DFT results

Q: What does PET-OMAD-S (machine-learned potential) give for the GeSi₃ (0 1 0) surface [Pmc2₁, #26] (6.7 Å thick hydrogen-passivated film)?
A: The E_surf with the bulk solid and H₂ molecules as reference states is 0.201 J m-2.

Task: estimate the PBEsol result for the ScBS₃ (1 0 0) surface [I4̄m2, #119] (6.8 Å slab).
Answer: ionization potential (IP) 6.15 eV

Task: estimate the WC result for an atomically thin sheet of W₂MoS₄Se₂.
Answer: electron affinity (EA) 4.01 eV

Task: estimate the LDA result for Ge₂Sb₄S₃Te₅ [Pm, #6].
Answer: calculated band gap Eg 0.00 eV

Q: What does PBE+D3(BJ) give for a sheet of MoSTe [Cm] (1 layer)?
A: The ΔHf is -0.53 eV per atom.

Task: estimate the HSE06@PBE result for a (010) slab of InGaAlAs₃ (~10 Å thick ({100} of the parent tetragonal lattice), outermost As replaced by Sb).
Answer: calculated Eg^dir 1.048 eV

Task: estimate the r2SCAN result for Mg(Hg) in CdHg₂Te₃ [C2, #5] (sublattice concentration 1/8).
Answer: ΔE_sub -1.39 eV

Task: estimate the r2SCAN result for Nᵢ⁰ in Zr₃CN₂ [P1̄, #2] (supercell of 24 atoms).
Answer: DOS near EF (about ±0.4 eV) 0.258 states/eV per atom

Task: estimate the r2SCAN result for the Zr₂Ti₂NbN₅ (1 0 0) surface [C2/m, #12] (17.9 Å slab).
Answer: work function φ 3.68 eV

Q: What does PBEsol give for vanadium replacing zirconium (site 1 of 2) in HfNbZr₂Ti₂N₆ [Pm, #6] (sublattice concentration 1/4)?
A: The DOS near EF (about ±0.4 eV) is 0.437 states/eV per atom and the spin polarization near the Fermi level is 2.67 %.

Task: estimate the r2SCAN result for a neutral Cd-on-Ga antisite in spinel CdGa2O4 [Fd-3m] (28-atom cell).
Answer: mean outward NN displacement Δr around the defect 0.191 Å and largest host-atom relaxation distance 0.234 Å

Q: What does PBEsol give for the PbSn (1 0 0) surface [Pmma, #51] (11.9 Å slab)?
A: The calculated band gap Eg is 0.00 eV.

Q: What does MS2 give for a neutral Ge vacancy in SnSi3Ge4 [P-43m] (32-atom cell, from the pure elements) (remark: doubtful: it includes the strain energy of another functional's geometry)?
A: The ΔEf is 2.47 eV.

Task: estimate the PBE result for the SnSiGe (0 1 0) surface [Cm, #8] (6.3 Å thick hydrogen-passivated film).
Answer: centre-to-centre vertical distance between the film's highest and lowest atoms other than hydrogen 4.219 Å and minimum pair distance r_min (H atoms omitted) 2.409 Å

Task: estimate the LDA result for the full-Heusler Ni₂MnSn (1 1 0) surface (6.4 Å slab) (remark: doubtful: it includes the strain energy of another functional's geometry).
Answer: E_surf 1.89 J m-2

Task: estimate the LDA result for GaBNAs [Pmn2₁, #31] (remark: doubtful: it includes the strain energy of another functional's geometry).
Answer: ΔHf -0.37 eV per atom

Q: What does r2SCAN+D3(BJ) give for an atomically thin sheet of 2H-tin disulfide (1L)?
A: The ΔHf is -0.51 eV per atom.

Q: What does PBE+D3(BJ) give for Bi5SbSe4Te5 [P3m1]?
A: The ΔHf is -0.28 eV per atom.

Q: What does PBE give for the titanium monoselenide (0 0 1) surface [Pnma, #62] (12.5 Å slab) (remark: doubtful: this method may have relaxed the cell to another structure than the given one)?
A: The avg. NN distance rNN is 2.532 Å, the film thickness t from the outermost nuclear positions is 11.39 Å and the minimum distance between any two atoms is 2.462 Å.

Task: estimate the PBEsol result for zinc metagermanate [C2/c, #15].
Answer: volume per atom 11.2 A^3/atom

Q: What does rSCAN give for the Pb₃HgSeTe₃ (0 1 0) surface [Amm2, #38] (18.2 Å slab)?
A: The ionization potential (IP) is 4.79 eV.

Task: estimate the HSE06@PBE result for the Rb₄IrAuC₄ (112̄0) surface [P3̄m1, #164] (8.3 Å slab) (remark: doubtful: the k-mesh, or the interpolation on it, may be too coarse).
Answer: calculated band gap Eg 0.83 eV

Q: What does PBEsol give for Al4PAs3 [Amm2]?
A: The unit-cell edge length a is 3.985 Å, the lattice parameter b is 7.965 Å and the cell length c is 11.25 Å.

Q: What does PBEsol give for the (010) surface of HfVO4 [Cmmm] (6.6 Å film)?
A: The E_surf is 0.56 J m-2.